Computed values

| compound | system | method | remark | result |
|---|---|---|---|---|
| Sc2O3 in non-crystalline form | one Kr atom | r²SCAN on r²SCAN+rVV10 geometries | not checked against measurements; a learned potential made the glass; in some cells a lower path may be missing, or counted from a lower form of the glass, or one of the path's saddles is unconfirmed, so the barrier may be too low | barrier to permeation (highest point of the easiest path through the glass, relative to the free gas, median over 5 cells) 6.25 eV; barrier to diffusion (highest point of the easiest path through the glass, relative to the lowest site, median over 5 cells) 3.04 eV |
| a-Si:H (10% H, H12Si108 cell) | one Xe atom, at one cell's bottleneck, in a ring of 16 Si atoms, centred 1.33 Å from the nearest atom of the undisturbed glass, closest contact Xe to H 2.43 Å | PBE0-D3(BJ) on r²SCAN+rVV10 geometries | not checked against measurements; a learned potential made the glass | barrier to permeation (highest point of the easiest path through the glass, relative to the free gas) 2.81 eV; barrier to diffusion (highest point of the easiest path through the glass, relative to the lowest site) 2.45 eV |
| GeSe2 in non-crystalline form | one Ne atom, at the limiting aperture of a single model cell, centered 2.06 Å from the closest atom of the undeformed glass, with a nearest contact of 2.75 Å from diffusant Ne to network Se | r²SCAN on r²SCAN+rVV10 geometries | not checked against measurements; a learned potential made the glass; the top is approximate, as no saddle converged | barrier to permeation (highest point of the easiest path through the glass, relative to the free gas) 0.58 eV; barrier to diffusion (highest point of the easiest path through the glass, relative to the lowest site) 0.62 eV |
| Al2SiO5 in non-crystalline form | one Ne atom, at one cell's bottleneck, in a ring of 3 Al, 3 Si and 6 O atoms, centred 1.69 Å from the nearest atom of the undisturbed glass, closest contact Ne to O 2.36 Å | PBE0-D3(BJ) on r²SCAN+rVV10 geometries | not checked against measurements; a learned potential made the glass | barrier to permeation (highest point of the easiest path through the glass, relative to the free gas) 1.28 eV; barrier to diffusion (highest point of the easiest path through the glass, relative to the lowest site) 1.21 eV |
| As2Se3 in non-crystalline form | one CO2 molecule, at one cell's bottleneck, in a ring of 9 As and 8 Se atoms, centred 2.72 Å from the nearest atom of the undisturbed glass, closest contact O to As 2.80 Å | PBE0-D3(BJ) on r²SCAN+rVV10 geometries | not checked against measurements; a learned potential made the glass; a lower path may be missing | barrier to permeation (highest point of the easiest path through the glass, relative to the free gas) 0.79 eV; barrier to diffusion (highest point of the easiest path through the glass, relative to the lowest site) 1.22 eV |
| a-SiO_x with x = 1.75 (simulation cell: Si40O70) | one N2 molecule, at one cell's bottleneck, in a ring of 7 Si and 6 O atoms, centred 2.13 Å from the nearest atom of the undisturbed glass, closest contact N to O 2.56 Å | r²SCAN on r²SCAN+rVV10 geometries | not checked against measurements; the glass is a bond-switching model | barrier to permeation (highest point of the easiest path through the glass, relative to the free gas) 1.43 eV; barrier to diffusion (highest point of the easiest path through the glass, relative to the lowest site) 1.51 eV |
| Na2Si2O5 in non-crystalline form | one H2O molecule, at one cell's bottleneck, in a ring of 1 Na, 5 Si and 6 O atoms, centred 2.21 Å from the nearest atom of the undisturbed glass, closest contact H to O 1.58 Å | rev-vdW-DF2 on r²SCAN+rVV10 geometries | not checked against measurements; a learned potential made the glass; for the intact gas, which may also react with the glass; a lower path may be missing | barrier to permeation (highest point of the easiest path through the glass, relative to the free gas) 0.27 eV; barrier to diffusion (highest point of the easiest path through the glass, relative to the lowest site) 1.40 eV |
| CaMgSi2O6 in non-crystalline form | one He atom, at one cell's bottleneck, in a ring of 1 Ca, 2 Mg, 3 Si and 6 O atoms, centred 1.65 Å from the nearest atom of the undisturbed glass, closest contact He to Ca 2.12 Å | rev-vdW-DF2 on r²SCAN+rVV10 geometries | not checked against measurements; a learned potential made the glass; bonds of the glass change | barrier to permeation (highest point of the easiest path through the glass, relative to the free gas) 0.88 eV; barrier to diffusion (highest point of the easiest path through the glass, relative to the lowest site) 0.85 eV |
| amorphous MgSiO3 | one H2O molecule, at one cell's bottleneck, in a ring of 2 Mg, 5 Si and 7 O atoms, centred 1.65 Å from the nearest atom of the undisturbed glass, closest contact H to O 1.65 Å | r²SCAN on r²SCAN+rVV10 geometries | not checked against measurements; a learned potential made the glass; for the intact gas, which may also react with the glass; a lower path may be missing | barrier to permeation (highest point of the easiest path through the glass, relative to the free gas) 0.76 eV; barrier to diffusion (highest point of the easiest path through the glass, relative to the lowest site) 1.99 eV |
| MgAl2O4 in non-crystalline form | one H2O molecule | r²SCAN+rVV10 | not checked against measurements; a learned potential made the glass; for the intact gas, which may also react with the glass; may be too low, as a cell with no path isn't counted; in some cells the gas reacts beyond the saddle | barrier to permeation (highest point of the easiest path through the glass, relative to the free gas, median over 2 cells) 2.19 eV; barrier to permeation with zero-point energy (highest point of the easiest path through the glass, relative to the free gas, median over 2 cells) 2.30 eV; barrier to diffusion (highest point of the easiest path through the glass, relative to the lowest site, median over 2 cells) 2.59 eV; barrier to diffusion with zero-point energy (highest point of the easiest path through the glass, relative to the lowest site, median over 2 cells) 2.57 eV |
| Hf2Si2O5N2 in non-crystalline form | one N2 molecule | r²SCAN on r²SCAN+rVV10 geometries | not checked against measurements; a learned potential made the glass; for the intact gas, which may also react with the glass; in some cells the barrier is only a lower bound for its path, or the gas is partly an ion, which semilocal DFT favours | barrier to permeation (highest point of the easiest path through the glass, relative to the free gas, median over 5 cells) 3.00 eV; barrier to diffusion (highest point of the easiest path through the glass, relative to the lowest site, median over 5 cells) 2.66 eV |
| Y2Si2O7 in non-crystalline form | one Ne atom, at one cell's bottleneck, in a ring of 3 Y, 1 Si and 4 O atoms, centred 1.74 Å from the nearest atom of the undisturbed glass, closest contact Ne to O 2.27 Å | rev-vdW-DF2 on r²SCAN+rVV10 geometries | not checked against measurements; a learned potential made the glass; bonds of the glass change | barrier to permeation (highest point of the easiest path through the glass, relative to the free gas) 1.76 eV; barrier to diffusion (highest point of the easiest path through the glass, relative to the lowest site) 1.60 eV |
| Si52N56H16 supercell representing Si-rich amorphous SiN:H with 13 at% H | one NH3 molecule, at the limiting aperture of a single model cell, centered 1.72 Å from the closest atom of the undeformed glass, with a nearest contact of 1.77 Å from diffusant N to network Si | rev-vdW-DF2 on r²SCAN+rVV10 geometries | not checked against measurements; the glass is a bond-switching model; bonds of the glass change; for the intact gas, which may also react with the glass; the gas reacts beyond the saddle; a lower path may be missing | barrier to permeation (highest point of the easiest path through the glass, relative to the free gas) 3.45 eV; barrier to diffusion (highest point of the easiest path through the glass, relative to the lowest site) 1.58 eV |
| InGaZnO4 in non-crystalline form | one N2 molecule, at the limiting aperture of a single model cell, centered 1.25 Å from the closest atom of the undeformed glass, with a nearest contact of 2.21 Å from diffusant N to network O | rev-vdW-DF2 on r²SCAN+rVV10 geometries | not checked against measurements; a learned potential made the glass; bonds of the glass change; what the saddle joins is unconfirmed; the barrier is only a lower bound for its path; a lower path may be missing | barrier to permeation (highest point of the easiest path through the glass, relative to the free gas) 3.81 eV; barrier to diffusion (highest point of the easiest path through the glass, relative to the lowest site) 3.19 eV |
| amorphous TiO2 | one N2 molecule, at one cell's bottleneck, in a ring of 7 Ti and 7 O atoms, centred 0.75 Å from the nearest atom of the undisturbed glass, closest contact N to O 2.07 Å | r²SCAN on r²SCAN+rVV10 geometries | not checked against measurements; a learned potential made the glass; bonds of the glass change; a lower path may be missing | barrier to permeation (highest point of the easiest path through the glass, relative to the free gas) 4.36 eV; barrier to diffusion (highest point of the easiest path through the glass, relative to the lowest site) 2.82 eV |
| GeO2 in non-crystalline form | one H2 molecule, at one cell's bottleneck, in a ring of 11 Ge and 11 O atoms, centred 2.15 Å from the nearest atom of the undisturbed glass, closest contact H to O 2.08 Å | r²SCAN on r²SCAN+rVV10 geometries | not checked against measurements; a learned potential made the glass | barrier to permeation (highest point of the easiest path through the glass, relative to the free gas) 0.65 eV; barrier to diffusion (highest point of the easiest path through the glass, relative to the lowest site) 0.68 eV |
| B/P co-doped amorphous silica (3 B and 2 P per 14 Si, Si28B6P4O75 supercell) | one HF molecule, at one cell's bottleneck, in a ring of 7 Si, 1 B, 3 P and 11 O atoms, centred 2.33 Å from the nearest atom of the undisturbed glass, closest contact H to O 1.65 Å | r²SCAN+rVV10 | not checked against measurements; the glass is a bond-switching model; for the intact gas, which may also react with the glass | barrier to permeation (highest point of the easiest path through the glass, relative to the free gas) -0.21 eV; barrier to diffusion (highest point of the easiest path through the glass, relative to the lowest site) 0.69 eV; zero-point correction to the barrier to permeation 0.08 eV |
| amorphous SnO2 | one N2 molecule, at one cell's bottleneck, in a ring of 5 Sn and 5 O atoms, centred 1.75 Å from the nearest atom of the undisturbed glass, closest contact N to O 2.25 Å | r²SCAN+rVV10 | not checked against measurements; a learned potential made the glass; bonds of the glass change; for the intact gas, which may also react with the glass | barrier to permeation (highest point of the easiest path through the glass, relative to the free gas) 4.95 eV; barrier to diffusion (highest point of the easiest path through the glass, relative to the lowest site) 3.43 eV; zero-point correction to the barrier to permeation 0.07 eV |
| amorphous La2Si2O7 | one N2 molecule | r²SCAN on r²SCAN+rVV10 geometries | not checked against measurements; a learned potential made the glass; in some cells a lower path may be missing, or what the saddle joins is unconfirmed, or the top is approximate, as no saddle converged, or the barrier is only a lower bound for its path, or one of the path's saddles is unconfirmed, so the barrier may be too low | barrier to permeation (highest point of the easiest path through the glass, relative to the free gas, median over 5 cells) 2.70 eV |
| GeS2 in non-crystalline form | one Xe atom, at the limiting aperture of a single model cell, centered 2.1 Å from the closest atom of the undeformed glass, with a nearest contact of 3.35 Å from diffusant Xe to network S | r²SCAN on r²SCAN+rVV10 geometries | not checked against measurements; a learned potential made the glass; bonds of the glass change; the top is approximate, as no saddle converged | barrier to permeation (highest point of the easiest path through the glass, relative to the free gas) 1.27 eV; barrier to diffusion (highest point of the easiest path through the glass, relative to the lowest site) 1.08 eV |
| WO3 in non-crystalline form | one N2 molecule, at the limiting aperture of a single model cell, centered 3.34 Å from the closest atom of the undeformed glass, with a nearest contact of 3.12 Å from diffusant N to network O | r²SCAN+rVV10 | not checked against measurements; a learned potential made the glass; its cells are open ones, with large voids; the gas only turns or shifts at the saddle; the barrier is only a lower bound for its path; a lower path may be missing | barrier to permeation (highest point of the easiest path through the glass, relative to the free gas) -0.15 eV; barrier to diffusion (highest point of the easiest path through the glass, relative to the lowest site) 0.24 eV; zero-point correction to the barrier to permeation 0.01 eV |
| amorphous TiSi2O6 | one Ne atom, at one cell's bottleneck, in a ring of 3 Ti, 4 Si and 7 O atoms, centred 2.22 Å from the nearest atom of the undisturbed glass, closest contact Ne to O 2.40 Å | r²SCAN+rVV10 | not checked against measurements; a learned potential made the glass | barrier to permeation (highest point of the easiest path through the glass, relative to the free gas) 0.39 eV; zero-point correction to the barrier to permeation 0.03 eV |
| Ta3N5 in non-crystalline form | one Ar atom, at one cell's bottleneck, in a ring of 5 Ta and 5 N atoms, centred 1.68 Å from the nearest atom of the undisturbed glass, closest contact Ar to N 2.50 Å | rev-vdW-DF2 on r²SCAN+rVV10 geometries | not checked against measurements; a learned potential made the glass; bonds of the glass change; a lower path may be missing | barrier to permeation (highest point of the easiest path through the glass, relative to the free gas) 4.88 eV; barrier to diffusion (highest point of the easiest path through the glass, relative to the lowest site) 4.71 eV |
| a-SiO2 (normal density, bond-switching model) | one HCl molecule, at the limiting aperture of a single model cell, centered 2.49 Å from the closest atom of the undeformed glass, with a nearest contact of 2.55 Å from diffusant H to network O | PBE0-D3(BJ) on r²SCAN+rVV10 geometries | not checked against measurements; the glass is a bond-switching model; the gas only turns or shifts at the saddle; the top is approximate, as no saddle converged | barrier to permeation (highest point of the easiest path through the glass, relative to the free gas) 0.44 eV; barrier to diffusion (highest point of the easiest path through the glass, relative to the lowest site) 0.87 eV |